Simulation summary

| crystal | symmetry | case | method | remark | result |
|---|---|---|---|---|---|
| Al2Cu | P-3m1 | neutral C interstitial, 27-atom cell | r2SCAN | - | density of states within about 0.4 eV of the Fermi level 0.279 states/eV per atom |
| LaMn2Si2 | I4/mmm | neutral Si vacancy, 25-atom cell | PBE | - | density of states within about 0.4 eV of the Fermi level 0.782 states/eV per atom; spin polarisation near the Fermi level -24.71 %; net spin moment of the cell 20.53 μB; largest spin moment on one atom 2.492 μB |
| Mo1 Nb2 S8 W1 | Pmm2 | neutral molybdenum-on-sulfur antisite defect (Mo(S)) (site 4 of 4), calculated in a cell of 24 atoms | r2SCAN+rVV10 | - | density of states within about 0.4 eV of the Fermi level 0.432 states/eV per atom |
| cubic Laves phase LuFe2 | - | scandium replacing lutetium (Sc(Lu)), 12.5% Sc-doped | PBE | - | density of states within about 0.4 eV of the Fermi level 0.927 states/eV per atom; spin polarisation near the Fermi level -8.03 %; net spin moment of the cell 24.19 μB; largest spin moment on one atom 1.798 μB |
| 4H-niobium diselenide | - | - | MS2 | doubtful | density of states within about 0.4 eV of the Fermi level 0.692 states/eV per atom |
| IrO2 | P42/mnm | Si substituting for Ir, 1 in 8 | PBEsol | - | density of states within about 0.4 eV of the Fermi level 0.419 states/eV per atom |
| Sn4SiGe5 | Imm2 | Sb substituting for Sn (site 2 of 4), 5% Sb | PBE | - | density of states within about 0.4 eV of the Fermi level 0.134 states/eV per atom |
| PbSiGe2 | P-4m2 | Ga substituting for Pb, 12.5% Ga | LDA | doubtful | density of states within about 0.4 eV of the Fermi level 0.127 states/eV per atom |
| As2 Ga2 In1 Sb1 | P3m1 | - | LDA | - | density of states within about 0.4 eV of the Fermi level 0.045 states/eV per atom |
| W | Im-3m | - | r2SCAN+rVV10 | - | density of states within about 0.4 eV of the Fermi level 0.408 states/eV per atom |
| beryllium | P6_3/mmc | neutral boron in an interstitial position (B(i)), calculated in a cell of 72 atoms | r2SCAN | - | density of states within about 0.4 eV of the Fermi level 0.077 states/eV per atom |
| C1 Ge1 Si2 | P6_3mc | nitrogen replacing carbon (N(C)), substituted fraction x = 1/8 | PBE | - | density of states within about 0.4 eV of the Fermi level 0.209 states/eV per atom |
| C2 Si1 W1 | P3m1 | - | PBE | - | density of states within about 0.4 eV of the Fermi level 0.339 states/eV per atom |
| C2 Mo1 Si1 | P6_3mc | neutral carbon monovacancy (V(C)) (next to 3 Mo and 1 Si), calculated in a cell of 32 atoms | LDA | - | density of states within about 0.4 eV of the Fermi level 0.469 states/eV per atom |
| Fe1 K1 La1 O6 Ta1 | P4mm | nitrogen replacing oxygen (N(O)) (site 1 of 4), 8.33% N-doped | WC | not the ground state | density of states within about 0.4 eV of the Fermi level 0.255 states/eV per atom; spin polarisation near the Fermi level -49.19 %; net spin moment of the cell 6.666 μB; largest spin moment on one atom 2.821 μB |
| FeB-type thorium monosilicide | - | - | PBEsol | - | density of states within about 0.4 eV of the Fermi level 0.766 states/eV per atom |
| C1 N3 Nb2 Ti2 | I4/mmm | - | r2SCAN | - | density of states within about 0.4 eV of the Fermi level 0.410 states/eV per atom |
| H1 Na2 | P-3m1 | neutral native hydrogen interstitial (H(i)), calculated in a cell of 27 atoms | optB88-vdW | - | density of states within about 0.4 eV of the Fermi level 0.173 states/eV per atom |
| N1 Nb1 Ta1 | P31m | neutral boron in an interstitial position (B(i)), calculated in a cell of 27 atoms | LAK | - | density of states within about 0.4 eV of the Fermi level 0.410 states/eV per atom |
| NbN | Amm2 | Ta substituting for Nb, under -1.2% of biaxial strain in the (10-10) plane, 12.5% Ta | PBE | - | density of states within about 0.4 eV of the Fermi level 0.124 states/eV per atom |
| Al5 Zn2 | C2/m | tin replacing zinc (Sn(Zn)), biaxial ε_∥ = +1.5% in (001) ({311} in cubic indices), 1/10 substitution | PBE | - | density of states within about 0.4 eV of the Fermi level 0.369 states/eV per atom |
| CuZnS2 | P-4m2 | - | r2SCAN | - | density of states within about 0.4 eV of the Fermi level 0.556 states/eV per atom |
| Nb1 S8 Ta1 W2 | - | neutral tungsten monovacancy (V(W)) in a sheet, calculated in a cell of 36 atoms | PBE | doubtful | density of states within about 0.4 eV of the Fermi level 0.501 states/eV per atom |
| PtAu | P4/mmm | - | RPBE | doubtful | density of states within about 0.4 eV of the Fermi level 0.823 states/eV per atom |
| hcp Pt | P63/mmc | (10-10) surface, 12.0 Å film | LDA | - | density of states within about 0.4 eV of the Fermi level 1.283 states/eV per atom |
| C1 Mo1 N2 Ti2 | P-6m2 | oxygen replacing nitrogen (O(N)), substituted fraction x = 1/8 | LDA | - | density of states within about 0.4 eV of the Fermi level 0.585 states/eV per atom |
| HfTiSi2 | Pmn21 | Ge substituting for Si (next to 3 Hf, 2 Si and 4 Ti), 1 in 16 | r2SCAN | - | density of states within about 0.4 eV of the Fermi level 0.318 states/eV per atom |
| Ti2HfCN2 | P-3m1 | - | PBEsol | - | density of states within about 0.4 eV of the Fermi level 0.307 states/eV per atom |
| GaB2AsSb2 | P3m1 | Zn substituting for B (next to 3 As and 1 Sb), 1 in 8 | LDA | - | density of states within about 0.4 eV of the Fermi level 0.104 states/eV per atom |
| Nb1 Si8 Ta1 Ti6 | Fmmm | - | PBE | - | density of states within about 0.4 eV of the Fermi level 0.610 states/eV per atom; energy of mixing from NbTi3Si4 and TaTi3Si4 in the Pmmm structure -0.024 meV/atom |
| NiAl | R-3m | under +1.6% of biaxial strain in the (0001) plane ({111} on the underlying cubic axes) | PBEsol | - | density of states within about 0.4 eV of the Fermi level 0.494 states/eV per atom |
| titanium monosilicide | Cmmm | +1.2% biaxial strain in the (100) plane | PBE | - | density of states within about 0.4 eV of the Fermi level 0.583 states/eV per atom |